Y3Ag [Immm]; DFT (r2SCAN); Y 4d partial density of states at the Fermi level per eV per Y atom: 1.34; Ag 4d partial density of states at the Fermi level per eV per Ag atom: 0.13
SrMg2Ga [P4/nmm]; DFT (r2SCAN); Sr 4d partial density of states at the Fermi level per eV per Sr atom: 0.49; Ga 4s partial density of states at the Fermi level per eV per Ga atom: 0.020; Ga 4p partial density of states at the Fermi level per eV per Ga atom: 0.89
Ir2RhV [Ama2]; DFT (r2SCAN); V 3d partial density of states at the Fermi level per eV per V atom: 0.32; Rh 4d partial density of states at the Fermi level per eV per Rh atom: 0.41; Ir 5d partial density of states at the Fermi level per eV per Ir atom: 0.36
RuV3Ti2 [R-3m]; DFT (r2SCAN); Ti 3d partial density of states at the Fermi level per eV per Ti atom: 0.63; V 3d partial density of states at the Fermi level per eV per V atom: 0.52; Ru 4d partial density of states at the Fermi level per eV per Ru atom: 0.14
Ga2Ru3Y5 [I2_13]; DFT (r2SCAN); Y 4d partial density of states at the Fermi level per eV per Y atom: 0.47; Ru 4d partial density of states at the Fermi level per eV per Ru atom: 0.43; Ga 4s partial density of states at the Fermi level per eV per Ga atom: 0.044; Ga 4p partial density of states at the Fermi level per eV per Ga atom: 0.51
Y3FeB7 [Cmcm]; DFT (r2SCAN); Y 4d partial density of states at the Fermi level per eV per Y atom: 0.33; Fe 3d partial density of states at the Fermi level per eV per Fe atom: 0.39; B 2p partial density of states at the Fermi level per eV per B atom: 0.067
GaZn2PtLa [Imm2]; DFT (r2SCAN); La 5d partial density of states at the Fermi level per eV per La atom: 1.12; La 4f partial density of states at the Fermi level per eV per La atom: 0.12; Pt 5d partial density of states at the Fermi level per eV per Pt atom: 0.32; Zn 3d partial density of states at the Fermi level per eV per Zn atom: 0.016; Ga 4s partial density of states at the Fermi level per eV per Ga atom: 0.045; Ga 4p partial density of states at the Fermi level per eV per Ga atom: 0.75
Zn3Pd4Mg2 [C2/m]; DFT (r2SCAN); Pd 4d partial density of states at the Fermi level per eV per Pd atom: 0.14; Zn 3d partial density of states at the Fermi level per eV per Zn atom: 0.006
AuTi2O [Cmcm]; DFT (r2SCAN); Ti 3d partial density of states at the Fermi level per eV per Ti atom: 1.05; Au 5d partial density of states at the Fermi level per eV per Au atom: 0.12; O 2p partial density of states at the Fermi level per eV per O atom: 0.078
Pd3Cu3In2 [Pmmm]; DFT (r2SCAN); Pd 4d partial density of states at the Fermi level per eV per Pd atom: 0.17; Cu 3d partial density of states at the Fermi level per eV per Cu atom: 0.11; In 5s partial density of states at the Fermi level per eV per In atom: 0.056; In 5p partial density of states at the Fermi level per eV per In atom: 0.38
Zn15Ir [P-6m2]; DFT (r2SCAN); Ir 5d partial density of states at the Fermi level per eV per Ir atom: 0.39; Zn 3d partial density of states at the Fermi level per eV per Zn atom: 0.006
Ba2Mn3As2O2 [I4/mmm]; DFT (r2SCAN); Ba 5d partial density of states at the Fermi level per eV per Ba atom: 0.16; Mn 3d partial density of states at the Fermi level per eV per Mn atom: 0.38; As 4s partial density of states at the Fermi level per eV per As atom: 0.005; As 4p partial density of states at the Fermi level per eV per As atom: 0.011; O 2p partial density of states at the Fermi level per eV per O atom: 0.050
WC-type niobium mononitride [P-6m2]; DFT (r2SCAN); Nb 4d partial density of states at the Fermi level per eV per Nb atom: 0.12; N 2p partial density of states at the Fermi level per eV per N atom: 0.030
Pd2NiVAs2 [Pmc2_1]; DFT (r2SCAN); V 3d partial density of states at the Fermi level per eV per V atom: 0.87; Ni 3d partial density of states at the Fermi level per eV per Ni atom: 0.36; Pd 4d partial density of states at the Fermi level per eV per Pd atom: 0.21; As 4s partial density of states at the Fermi level per eV per As atom: 0.033; As 4p partial density of states at the Fermi level per eV per As atom: 0.22
Al11FeSr [C2/m]; DFT (r2SCAN); Sr 4d partial density of states at the Fermi level per eV per Sr atom: 0.34; Fe 3d partial density of states at the Fermi level per eV per Fe atom: 0.93; Al 3p partial density of states at the Fermi level per eV per Al atom: 0.22
Ni5P2 [Ibam]; DFT (r2SCAN); Ni 3d partial density of states at the Fermi level per eV per Ni atom: 0.53; P 3p partial density of states at the Fermi level per eV per P atom: 0.32
PdTmAs [Pnma]; DFT (r2SCAN); Tm 5d partial density of states at the Fermi level per eV per Tm atom: 0.031; Pd 4d partial density of states at the Fermi level per eV per Pd atom: 0.005; As 4s partial density of states at the Fermi level per eV per As atom: 0.001; As 4p partial density of states at the Fermi level per eV per As atom: 0.004
Ba3Pd2Ga2 [Immm]; DFT (r2SCAN); Ba 5d partial density of states at the Fermi level per eV per Ba atom: 0.51; Pd 4d partial density of states at the Fermi level per eV per Pd atom: 0.14; Ga 4s partial density of states at the Fermi level per eV per Ga atom: 0.038; Ga 4p partial density of states at the Fermi level per eV per Ga atom: 0.54
ScSr2O4 [I4/mmm]; DFT (r2SCAN); Sr 4d partial density of states at the Fermi level per eV per Sr atom: 0.064; Sc 3d partial density of states at the Fermi level per eV per Sc atom: 0.020; O 2p partial density of states at the Fermi level per eV per O atom: 0.97
Rh4YLa2Ge3 [P-4m2]; DFT (r2SCAN); La 5d partial density of states at the Fermi level per eV per La atom: 0.58; La 4f partial density of states at the Fermi level per eV per La atom: 0.074; Y 4d partial density of states at the Fermi level per eV per Y atom: 0.56; Rh 4d partial density of states at the Fermi level per eV per Rh atom: 0.36; Ge 4s partial density of states at the Fermi level per eV per Ge atom: 0.032; Ge 4p partial density of states at the Fermi level per eV per Ge atom: 0.36
GaHf2N [R-3m]; DFT (r2SCAN); Hf 5d partial density of states at the Fermi level per eV per Hf atom: 0.49; Ga 4s partial density of states at the Fermi level per eV per Ga atom: 0.021; Ga 4p partial density of states at the Fermi level per eV per Ga atom: 0.17; N 2p partial density of states at the Fermi level per eV per N atom: 0.067
GaNi7Si2 [I4/mmm]; DFT (r2SCAN); Ni 3d partial density of states at the Fermi level per eV per Ni atom: 0.34; Ga 4s partial density of states at the Fermi level per eV per Ga atom: 0.029; Ga 4p partial density of states at the Fermi level per eV per Ga atom: 0.20; Si 3p partial density of states at the Fermi level per eV per Si atom: 0.22
Ga3Ir2Sr2 [C2/m]; DFT (r2SCAN); Sr 4d partial density of states at the Fermi level per eV per Sr atom: 0.32; Ir 5d partial density of states at the Fermi level per eV per Ir atom: 0.39; Ga 4s partial density of states at the Fermi level per eV per Ga atom: 0.037; Ga 4p partial density of states at the Fermi level per eV per Ga atom: 0.38
BaCu2Bi2 [P4/nmm]; r2SCAN+rVV10; Ba 5d partial density of states at the Fermi level per eV per Ba atom: 0.20; Cu 3d partial density of states at the Fermi level per eV per Cu atom: 0.13; Bi 6s partial density of states at the Fermi level per eV per Bi atom: 0.024; Bi 6p partial density of states at the Fermi level per eV per Bi atom: 0.47